First-principles data

Q: What does r2SCAN meta-GGA give for Au1 Cu4 Er1 (F-43m, #216) (remark: metallic, and in good metals electrons carry most of the heat)?
A: The bulk over shear modulus is 2.93, the longitudinal sound speed is 4.09 km/s, the transverse sound speed is 1.98 km/s, the mean sound speed is 2.22 km/s, the Debye temperature is 272 K and the minimum lattice thermal conductivity is 0.76 W/(m K).

Q: What does r2SCAN meta-GGA give for Ir3 Pt1 Rh12 (P4/mmm, #123) (remark: metallic, and in good metals electrons carry most of the heat)?
A: The bulk over shear modulus is 1.76, the longitudinal sound speed is 5.93 km/s, the transverse sound speed is 3.37 km/s, the mean sound speed is 3.74 km/s, the Debye temperature is 464 K and the minimum lattice thermal conductivity is 1.2 W/(m K).

Q: What does r2SCAN+rVV10 give for Ce1 K1 Li1 S3 (P21/m, #11)?
A: The bulk over shear modulus is 1.69, the longitudinal sound speed is 4.18 km/s, the transverse sound speed is 2.40 km/s, the mean sound speed is 2.67 km/s, the Debye temperature is 270 K and the minimum lattice thermal conductivity is 0.58 W/(m K).

Q: What does r2SCAN meta-GGA give for Al3 La2 Ru2 (C2/m, #12) (remark: metallic, and in good metals electrons carry most of the heat)?
A: The bulk over shear modulus is 2.74, the longitudinal sound speed is 4.67 km/s, the transverse sound speed is 2.32 km/s, the mean sound speed is 2.60 km/s, the Debye temperature is 281 K and the minimum lattice thermal conductivity is 0.68 W/(m K).

Q: What does r2SCAN meta-GGA give for Co4 Fe1 Mn5 (P4/mmm, #123) (remark: metallic, and in good metals electrons carry most of the heat)?
A: The bulk over shear modulus is 1.75, the longitudinal sound speed is 6.15 km/s, the transverse sound speed is 3.50 km/s, the mean sound speed is 3.89 km/s, the Debye temperature is 508 K and the minimum lattice thermal conductivity is 1.4 W/(m K).

Task: estimate the r2SCAN+rVV10 result for Mn1 Sb1 Se4 (C2/m, #12) (remark: metallic, and in good metals electrons carry most of the heat).
Answer: bulk over shear modulus 1.84, longitudinal sound speed 3.30 km/s, transverse sound speed 1.85 km/s, mean sound speed 2.06 km/s, Debye temperature 213 K and minimum lattice thermal conductivity 0.47 W/(m K)

Q: What does r2SCAN meta-GGA give for Cr6 La1 S8 (R-3, #148)?
A: The bulk over shear modulus is 1.76, the longitudinal sound speed is 5.28 km/s, the transverse sound speed is 3.00 km/s, the mean sound speed is 3.34 km/s, the Debye temperature is 375 K and the minimum lattice thermal conductivity is 0.90 W/(m K).

Q: What does r2SCAN meta-GGA give for Ti3InN (Pm-3m) (remark: metallic, and in good metals electrons carry most of the heat)?
A: The bulk over shear modulus is 2.25, the longitudinal sound speed is 6.33 km/s, the transverse sound speed is 3.34 km/s, the mean sound speed is 3.74 km/s, the Debye temperature is 454 K and the minimum lattice thermal conductivity is 1.2 W/(m K).